Calculations on Lu<sub>4</sub>C<sub>7</sub> (#14) (structure optimized with r2SCAN, axes chosen so that b > c > a) with r²SCAN + Boltzmann transport with a constant mean free path (remark: this method missed its lab check; its Fermi surface is small, so slight doping could change this greatly; it has a gap, or nearly one, in some functional, so may be no metal; the mean Hall coefficient's sign depends on the scattering that is assumed; the bands' parts of the mean Hall coefficient nearly cancel, so unequal scattering could change even its sign; so anisotropic that a polycrystal's value can lie far from the mean) yield an ordinary weak-field Hall coefficient at 295 K (negative if electron-like) (averaged over directions) of 16.9 ×10⁻¹⁰ m³/C.
With PBEsol + Boltzmann transport with a constant mean free path, we obtain for Pt5SiSb (P4/mmm) (r2SCAN structure) (remark: the same calculation in r2SCAN missed its lab check) an ordinary weak-field Hall coefficient at 295 K (negative if electron-like) (field along a) of -4.53 ×10⁻¹⁰ m³/C, an ordinary weak-field Hall coefficient at 295 K (negative if electron-like) (field along c) of 2.27 ×10⁻¹⁰ m³/C and an ordinary weak-field Hall coefficient at 295 K (negative if electron-like) (averaged over directions) of -2.27 ×10⁻¹⁰ m³/C.